First-principles data

formula & space group & case & method & remark & result \\
\hline
α-cristobalite SiO$_2$(101) surface with 4.9 single silanol groups per nm² & - & N atom (in C7H20HfN3; bonded to H, C and Hf; accepting an H bond from O) of the adsorbed product of the step O-Hf(NEtMe)3* + MeNH2 → O-Hf(NHMe)(NEtMe)2* + HNEtMe (earlier: Hf(NEtMe)4 binds at O-H and loses NEtMe as HNEtMe), adsorption density 0.61 nm⁻² & HSE06 ΔSCF on r2SCAN+rVV10 geometries & its lab check passed, but had no case like this; the product may have lower forms & core-level N 1s binding energy (from the vacuum level of the adsorbate-free surface, calibrated to one measured line) 403.35 eV \\
amorphous Si$_3$N$_4$ with 4.3×10¹⁴ cm⁻² NH$_2$ and 4.3×10¹⁴ cm⁻² NH & - & reaction [C2HN3]H* + RuO4 → [C2HN3]ORuO2(OH)* at a full inhibitor layer of 1,2,4-triazole (bound by triazole + NH2* → C2H2N3* + NH3; 3.4 per nm²), 1.16 nm² slab cell, gas phase at 10 Pa & transition-state theory on r2SCAN+rVV10 & not checked against measurements; its edge-sharing tetrahedra may be unusually reactive; one patch of a glass that a learned potential made; the slab has a lower form; with estimated vibrations & log10 of the net rate per site in s⁻¹, ignoring competing reactions (150 °C) -7.1; log10 of the net rate per site in s⁻¹, ignoring competing reactions (250 °C) -5.7; log10 of the net rate per site in s⁻¹, ignoring competing reactions (350 °C) -4.7 \\
hydroxylated ZrO$_2$ (monoclinic) (-111), 4.5 bridging OH/nm^2 & - & reaction O-H* + HfCl4 → O-HfCl3* + HCl (first ligand exchange), 1.33 nm² simulation cell & transition-state theory on ωB97M-V//r2SCAN+rVV10 & r2SCAN+rVV10 missed its lab check on barriers; a more strongly bound state lies off this path; the products lie above the transition state & log10 of the rate constant of crossing the barrier in s⁻¹ (from the adsorbed state, 100 °C) -0.8; log10 of the rate constant of crossing the barrier in s⁻¹ (from the adsorbed state, 200 °C) 2.0; log10 of the rate constant of crossing the barrier in s⁻¹ (from the adsorbed state, 300 °C) 3.7; log10 of the rate constant of crossing the barrier in s⁻¹ (from the adsorbed state, 400 °C) 5.0 \\
GaN & P63mc & O on N's site at the prismatic stacking fault on (11-20), with a shift of 1/2[1-101], charge +1 & PBEsol on r2SCAN geometries & not checked against measurements & segregation energy (on the site nearest the fault plane, negative if bound) -0.311 eV \\
single gas-phase pair of neutral Na and Mg atoms & - & lowest state found, head-on (180° c.m. scattering), c.m. energies & scalar-relativistic MP2 & not checked against measurements & distance of closest approach (at 1000 eV) 0.3366 Å; distance of closest approach (at 3000 eV) 0.2038 Å \\
cubic CdTe & F-43m & S_Te at the ISF on the (111) plane, q = 0 & r2SCAN & not checked against measurements & segregation energy (on the site nearest the fault plane, negative if bound) -0.001 eV; segregation energy (on the lowest site near the fault, negative if bound) -0.002 eV; change in the fault energy per 1% of sites (estimated for a dilute random solution) -0.1 mJ/m² \\
AlH(CH3) adsorbed on Al-terminated θ-CuAl2(001) precovered with 15.7 Al per nm² & - & periodic surface cell of 1.46 square nanometres & RPBE//rev-vdW-DF2 & the same calculation in rev-vdW-DF2 missed its lab check on clean surfaces & formation energy (against Al(s) and CH4(g)) 0.47 eV; change in adsorption energy from the clean surface (positive if weaker) 0.24 eV \\
reactant complex of the gas-phase protolysis ScCp3 + HCOOH → Sc(HCOO)Cp2 + CpH & - & spin-zero state & ωB97X-D3(BJ) & - & entropy at 298 K and 1 bar relative to the separated reactants -155.9 J/(mol K); total Hirshfeld charge on the first reactant's atoms -0.14 e \\
α-Al2O3 & R-3c & As on Al's site, in the growth that favours it most, with chemical potentials relative to the elements of -0.95 eV for As and -5.99 eV for Al & r2SCAN with HSE06 band edges & not checked against measurements & formation energy with Fermi level at valence band top (charge +2) -4.26 eV; formation energy with Fermi level at valence band top (charge +1) -0.43 eV; formation energy with Fermi level at valence band top (charge 0) 3.08 eV; formation energy with Fermi level at valence band top (charge -1) 9.24 eV; formation energy with Fermi level at valence band top (charge -2) 15.87 eV; formation energy with Fermi level in mid gap 3.08 eV \\
Si dangling bond back-bonded to three Si atoms near the Si$_2$N$_2$O/Si(001) interface & - & 1.0 Å into the Si from interface 2, total charge +1, reaction: Si-H + H in a bond of the channel → bare Si + H2 & r2SCAN & one path at one site in one model; the H2 is bound to the site; the same calculation in HSE06 missed its lab check & energy of the transition state relative to the neutral dangling bond alone, H2 in the gas and a hole at the valence edge of Si 0.74 eV; energy of the final state relative to the neutral dangling bond alone, H2 in the gas and a hole at the valence edge of Si 0.49 eV \\
an extra Mo atom in amorphous Si4O5N2 & - & charge +1, mean over cells & PBEsol on r2SCAN geometries & not checked against measurements; a learned potential made the glass; a saddle is unconfirmed; an electronic state is unsure & barrier to migrate 10 Å from its lowest site 2.33 eV \\
C14 Laves phase Mg$_2$Cu$_3$Si & - & r2SCAN-relaxed structure & r2SCAN + Boltzmann transport with a constant relaxation time & this method missed its lab check on Hall coefficients for a constant mean free path; so anisotropic that a polycrystal's value can lie far from the mean & ordinary weak-field Hall coefficient at 295 K (negative if electron-like) (field along a) 1.50 ×10⁻¹⁰ m³/C; ordinary weak-field Hall coefficient at 295 K (negative if electron-like) (field along c) 0.695 ×10⁻¹⁰ m³/C; ordinary weak-field Hall coefficient at 295 K (negative if electron-like) (averaged over directions) 1.24 ×10⁻¹⁰ m³/C \\